W2CrReO12 (I4/mmm); PET-OMat-S (machine-learned potential) (remark: doubtful: the cell and its end members may not have kept one structure); energy of mixing from WReO6 and WCrO6 in the P4/mmm structure -71.06 meV/atom